LaZnSi (Imma, #74) by MACE-MPA-0 (machine-learned potential) (remark: without LO-TO splitting) => highest optical phonon frequency at Γ 345 1/cm
Pb3SnS2Se2 (Cmmm, #65) by DFT-LDA => calculated energy band gap 0.00 eV
HgZn5S6 (P3m1, #156) by r2SCAN+rVV10 => directionally averaged hole effective mass (harmonic mean) 0.570 mₑ
Rh2ZnAl (Fm-3m), +1% uniaxial strain along [001] by MACE-MPA-0 (machine-learned potential) => average volume per atom 13.7 Å3/atom